At the LAK level, MgRh2NiC (P4/mmm, No. 123) (remark: doubtful: it includes the strain energy of another functional's geometry) shows a formation energy per atom of -0.2 eV atom⁻¹.

At the WC level, Ag2CdGeCl6 (R3, No. 146) shows a formation energy per atom of -0.9 eV atom⁻¹.

According to hybrid DFT (HSE06), Mg2AgAlTe4 (I-42m) has a calculated E_gap of 2.6 eV.

At the DFT (PBEsol) level, infinite-layer SrCuO2 (P4/mmm) shows a DOS near EF (about ±0.2 eV) of 0.182 states/eV per atom, an avg. Fermi velocity vF of 6.612 10⁵ m/s, a polycrystalline shear modulus in the Voigt-Reuss-Hill approximation of 71.94 GPa, a polycrystalline Young's modulus (Hill) of 180.6 GPa, an elastic tensor component C11 of 272.5 GPa and an elastic tensor component C12 of 123.9 GPa.

According to DFT (PBEsol), K2CdBr2Cl2 (C2/m) (-1.5% biaxial strain in the (001) plane) (remark: without LO-TO splitting) has a highest optical phonon frequency at Γ of 226 cm^-1.

At the DFT (PBEsol) level, Na3AsSe4 (I-43m) shows a me* of 0.44 m_e.

At the DFT (PBEsol) level, B1 calcium telluride shows a compression modulus of 41 GPa. When it is measured, the bulk modulus is 42 GPa (NaCl type, mean cation polyhedral modulus, equals crystal's by symmetry).

According to r²SCAN+D3(BJ), In3GaSe3S (Cm) (+0.5% uniaxial strain along [001]) has a unit-cell edge length a of 16.71 Å, a b lattice parameter of 3.906 Å, a unit-cell parameter c of 6.822 Å, a crystal density of 5.139 g/cc, a mean nearest-neighbour distance of 2.530 Å and a shortest Se–neighbor distance in the first coordination shell of 2.458 Å.